{"formula": "reaction RuCp2(g) + 25/3 O3(g) → Ru(s) + 10 CO2(g) + 5 H2O(g)", "xc": "ωB97M(2) with measured sublimation enthalpies", "remark": "the same calculation in ωB97M-V missed its lab check", "reaction enthalpy at 298 K [eV]": -69.77}
{"formula": "reaction 1/2 [NiCl2]2(g) + 1/2 Si3H8(g) → NiSi(s) + 1/2 SiCl4(g) + 2 H2(g)", "xc": "ωB97M-V with measured sublimation enthalpies and rev-vdW-DF2's formation energy of the solid", "remark": "this method missed its lab check", "reaction enthalpy at 298 K [eV]": -3.50}
{"formula": "the reaction Rh(EtCp)(cod)(g) + 81/2 O3(g) → Rh(s) + 15 CO2(g) + 81/2 O2(g) + 21/2 H2O(g)", "case": "cod: 1,5-cyclooctadiene", "xc": "ωB97M-V with measured sublimation enthalpies", "remark": "this method missed its lab check", "reaction enthalpy at 298 K [eV]": -164.14}
{"formula": "reaction MoO2Br2(g) + 2/3 NH3(g) → Mo(s) + 1/3 N2(g) + O2(g) + 2 HBr(g)", "xc": "CCSD(T) with measured sublimation enthalpies", "reaction enthalpy at 298 K [eV]": 4.91}
{"formula": "the reaction NiCp(NO)(g) + AlI3(g) + 9/2 H2(g) → NiAl(s) + CpH(g) + NH3(g) + H2O(g) + 3 HI(g)", "xc": "ωB97M(2) with measured sublimation enthalpies and rev-vdW-DF2's formation energy of the solid", "remark": "the same calculation in ωB97M-V missed its lab check", "reaction enthalpy at 298 K [eV]": -1.10}
{"formula": "the reaction 2 Co(acac)3(g) + 9 Al(N(CH3)2)3(g) → Co2Al9(s) + 6 CH3CHCH2(g) + 15 CH3NCH2(g) + 6 C2H4(g) + 12 HCN(g) + 12 CO(g) + 57/2 H2(g)", "case": "acac: acetylacetonate", "xc": "ωB97M(2) with measured sublimation enthalpies and rev-vdW-DF2's formation energy of the solid", "remark": "the same calculation in ωB97M-V missed its lab check", "reaction enthalpy at 298 K [eV]": 57.44}
{"formula": "the reaction 2 TaCl5(g) + 6 [Al(CH3)2Cl]2(g) → Ta2Al(s) + 11 Al(CH3)Cl2(g) + 13 CH3(g)", "xc": "ωB97M(2) with measured sublimation enthalpies and rev-vdW-DF2's formation energy of the solid", "remark": "the same calculation in ωB97M-V missed its lab check", "reaction enthalpy at 298 K [eV]": 27.11}
{"formula": "the reaction Ta(CH3O)5(g) + 4 [Al(N(CH3)2)3]2(g) → Al3Ta(s) + 5 Al(N(CH3)2)2(CH3O)(g) + 14 CH3NCH2(g) + 7 H2(g)", "xc": "ωB97M(2) with measured sublimation enthalpies and rev-vdW-DF2's formation energy of the solid", "remark": "the same calculation in ωB97M-V missed its lab check", "reaction enthalpy at 298 K [eV]": 26.65}
{"formula": "reaction Ti(N(CH3)2)2Cl2(g) + Si3H8(g) → TiSi2(s) + 2 CH3NCH2(g) + SiCl2(g) + 5 H2(g)", "xc": "CCSD(T) with measured sublimation enthalpies and rev-vdW-DF2's formation energy of the solid", "reaction enthalpy at 298 K [eV]": 3.09}
{"formula": "reaction NiCp(NO)(g) + 2/3 Si3H8(g) → NiSi2(s) + CpH(g) + 13/6 H2(g) + NO(g)", "xc": "ωB97M-V with measured sublimation enthalpies and rev-vdW-DF2's formation energy of the solid", "remark": "this method missed its lab check", "reaction enthalpy at 298 K [eV]": -2.13}
{"formula": "reaction Ru(Me-amd)2(CO)2(g) + SiH4(g) → RuSi(s) + 2 CH3NCCH2(g) + 2 HCN(g) + 2 CO(g) + 5 H2(g)", "case": "Me-amd: N,N'-dimethylacetamidinate", "xc": "CCSD(T) with measured sublimation enthalpies and rev-vdW-DF2's formation energy of the solid", "reaction enthalpy at 298 K [eV]": 5.60}
{"formula": "reaction Ir(MeCp)(cod)(g) + 14 (CH3)2NNH2(g) → Ir(s) + 14 CH3NCH2(g) + 14 HCN(g) + 47/2 H2(g)", "case": "cod: 1,5-cyclooctadiene", "xc": "ωB97M(2) with measured sublimation enthalpies", "remark": "the same calculation in ωB97M-V missed its lab check", "reaction enthalpy at 298 K [eV]": 19.29}